Simulation summary

## 21R-SiC (R3m), Bi substituting for Si (site 2 of 7), 14.3% Bi
HSE06 results
calculated largest eigenvalue gap in the neighborhood of the Fermi level: 0.519 eV
calculated energy of the lowest unoccupied state relative to the highest occupied state: 0.272 eV
net magnetic moment of the simulation cell (spin only): 1 μB
largest atomic spin magnetic moment: 0.484 μB
experimental value: undoped SiC (21R, R3m): band gap 2.86 eV (4.2 K, indirect, exciton gap (exciton binding energy not added))

## PtCu2(10-10) slab (P-3m1, trigonal), 4.6 Å slab
PBEsol results
near-Fermi-level density of states (DOS, window half-width ≈ 0.2 eV): 0.633 states/eV per atom

## Sr2Bi2O2S3 (C2/m, monoclinic), substitutional Se impurity at the O site, 1 in every 6 substituted
ωB97X results
calculated largest eigenvalue gap in the neighborhood of the Fermi level: 6.430 eV
calculated energy of the lowest unoccupied state relative to the highest occupied state: 6.430 eV

## NbRhPt3 (Cmcm), (001) surface, 3.9 Å film
r2SCAN+SOC results
E_vac − EF: 5.12 eV